DFT results

formula  space group  case  theory  remark  ¹³C Fermi contact term a [MHz]  dipolar ¹³C hyperfine coupling constant T (A∥ = a_iso + 2T) [MHz]
4H-silicon carbide  -  zinc replacing silicon, 4H polytype, charge +1, spin 3/2, on the hexagonal site of Si, about C3v symmetry, nucleus: C with 3 Si at 1.87 Å and 1 Zn at 2.08 Å, with the most spin, mean of 4 alike  r2SCAN on HSE06 geometries  in a test radical the isotropic part was over 25% off the all-electron value  18.1  10.7
C  Fd-3m  Cl on C's site, charge +1, spin 1, about C2v symmetry, nucleus: C with 4 C at 1.52 to 1.55 Å, 2.25 Å from the atom with the most spin, mean of 4 alike  r2SCAN on HSE06 geometries  in a test radical the isotropic part was over 25% off the all-electron value  18.6  1.57